DFT results

compound & space group & functional & modulus of elasticity in shear [GPa] & modulus of elasticity [GPa] \\
\hline
RbLiZn$_3$O$_4$ & No. 8 & r²SCAN & 44 & 114 \\
ScFeGe & No. 189 & r²SCAN & 73 & 181 \\
Ba$_2$MgTeO$_6$ & No. 225 & r²SCAN & 80 & 198 \\
VFeCoGa & F-43m & r²SCAN & 110 & 276 \\
CrO(PO$_4$) & No. 85 & r2SCAN+U+rVV10 & 47 & 110 \\
AlSiCN & No. 26 & r²SCAN & 162 & 389 \\
Rb$_2$MoS$_4$ & No. 62 & r2SCAN+rVV10 & 11 & 27 \\
MgCdFe$_4$O$_8$ & No. 160 & r2SCAN+U & 60 & 161 \\
YIn(AsO4)2 & I-4m2 & r²SCAN & 60 & 157 \\
FeIrO$_4$ & No. 65 & r²SCAN & 92.2 & 242 \\
ZnGa$_2$SiP$_4$ & No. 121 & r²SCAN & 59 & 145 \\
Zr3Ni4Sb4 & I-42m & GGA-PBEsol & 68 & 171 \\